Task: estimate the PBE result for ZrNb4N5 in I4/mmm.
Answer: calculated band gap 0.0 eV

Q: What does PBEsol give for RuIrNi in I4mm (on the lattice of RuCoNi)?
A: The average nearest-neighbor distance is 2.477 Å and the mean distance between the iridium site and the 12 closest atoms is 2.539 Å.